{"formula": "LuO3Ti perovskite", "case": "at 600 K", "xc": "r²SCAN+U", "lattice thermal conductivity within one 100 nm grain (a) [W/(m K)]": 2.2, "lattice thermal conductivity within one 100 nm grain (b) [W/(m K)]": 2.2, "lattice thermal conductivity within one 100 nm grain (c) [W/(m K)]": 2.0}
{"formula": "Ge3SiO8", "sg": "P3221", "case": "electrons", "xc": "HSE06+SOC", "Seebeck coefficient at 600 K (doping 1e+18 per cm³) [μV/K]": -484, "Seebeck coefficient at 600 K (doping 1e+19 per cm³) [μV/K]": -288, "Seebeck coefficient at 600 K (doping 1e+20 per cm³) [μV/K]": -118}